formula & space group & system & theory & result \\
\hline
HAlO2 & Pa-3 & +2.4% uniaxial strain along [001] & LDA & effective mass of electrons 0.37 m_e \\
cubic CdSc₂O₄ & Fd3̄m & - & PBE & lowest Γ-point phonon frequency excluding acoustic modes (imaginary reported as negative) 120.7 1/cm; mean clamped-ion dielectric constant 4.589; n_avg (long-wavelength limit, mean over directions) 2.142; optical birefringence (extraordinary minus ordinary) 0.000 \\
tetragonal Ba₂ZrSnO₆ & P4/mmm & - & rigid-ion Morse (force field) & K0 166 GPa \\
orthorhombic NdFeGaAl₃ & Pmma & - & PBE & lattice constant a 7.681 angstrom; unit cell dimension b 4.052 angstrom; cell length c 6.917 angstrom \\
hexagonal B₆N₅P & P6̄m2 & - & GFN1-xTB (tight binding) & lowest Γ-point phonon frequency excluding acoustic modes (imaginary reported as negative) -875.6 1/cm \\
rhombohedral In₂B₂AlP₅ & R3m & - & PBEsol & average volume per atom 18.6 Å³ per atom \\
tetragonal SnSi₃ & P4̄m2 & - & HSE06@PBE & theoretical direct gap Eg,dir 0.961 eV \\
orthorhombic HfGeSi₂O₈ & Imm2 & ε_biax = +1% in the (001) plane & HSE06@PBE & theoretical direct gap Eg,dir 4.515 eV \\
Hf₂TiSe₃Te₃ & - & nanosheet & PBE & lattice constant a 3.761 angstrom; unit cell dimension b 19.90 angstrom; nearest-neighbor distance averaged over all atoms 2.697 angstrom; vertical distance between the top and bottom atoms 3.545 angstrom; minimum distance from Se to its nearest neighbors 2.583 angstrom; largest Se–ligand distance in the first coordination shell 2.692 angstrom \\
Na2ReMoO6 & R-3 & +1.2% shear strain between [1-100] and [0001] & SevenNet-0 (machine-learned potential) & strain-induced change in total energy 0.132 meV atom⁻¹; tangential stress 0.318 GPa \\
hexagonal V₂STe₂ & P6̄m2 & FM ordering & PBEsol & theoretical band-gap energy 0.00 eV \\
monoclinic SnSSe & C2/m & -0.5% strain applied along the [010] axis & PET-OMAD-S+D3(BJ) (machine-learned potential) & average volume per atom 22.4 Å³ per atom \\